MgTi3Co4 (R-3m), substitutional nickel on the cobalt site (next to 6 Co, 1 Mg and 7 Ti), 1 in 16 by r2SCAN meta-GGA => DOS within ~0.4 eV of EF 0.398 states/eV per atom, near-EF spin polarization 64.49 %, M_tot per cell 9.083 μB, maximum spin magnetic moment on a single atom 1.233 μB